amorphous indium gallium zinc oxide with an atomic ratio of In:Ga:Zn = 5:1:6, Zn atom (bonded to 4 O; 2.44 Å from the defect) at interstitial H (charge +1; as a hydroxyl; nearest metals Zn at 2.4 Å, Zn at 2.4 Å, In at 2.6 Å, Ga at 2.7 Å and In at 2.9 Å); DFT-r2SCAN (remark: such values missed their lab check; a learned potential made the glass); C_Q (e²qQ/h) of ⁶⁷Zn 19.2 MHz; EFG asymmetry parameter η 0.75
hydroxylated wz-ZnO(10-10) surface bearing 3.0 terminal and 3.0 bridging OH plus 3.0 H2O per nm², reaction O-H* + Ta(NMe2)5 → O-Ta(NMe2)4* + HNMe2 (first ligand exchange), 1.34 nm² slab cell; RPBE//r2SCAN+rVV10 (remark: not checked against measurements); adsorption energy before reaction (negative if bound) 1.57 eV; ΔE_rxn from the separated reactants to the separated products 0.66 eV; E(separated products, best site found) − E(separated reactants) -0.06 eV; reaction energy from separated reactants to adsorbed products, before desorption 1.28 eV; energy required to desorb the gaseous product -0.62 eV
adsorbate-free monoclinic HfO2(001) surface, ordered monolayer of the thiol C6HF5S (R-SH → RS* + H*, R = pentafluorophenyl, H* on a surface anion); rev-vdW-DF2 (remark: not checked against measurements; the surface may rebuild to a lower form; a small difference, which magnifies errors; at one density or more, includes a rearrangement of the surface); reaction energy per additional molecule as coverage goes from 2.53 to 3.79 nm⁻² (negative if favourable) -1.3 eV
bare Ni(111), ordered monolayer of the thiol C10H5F17S (R-SH → RS* + ½ H2, R = 1H,1H,2H,2H-perfluorodecyl), 2.4 molecules per nm², 1 per cell; optB88-vdW on rev-vdW-DF2 geometries (remark: this kind of calculation missed its lab check; such changes were mostly too negative; noisy by about 0.05 eV); overlayer-induced change in work function ΔW -0.29 eV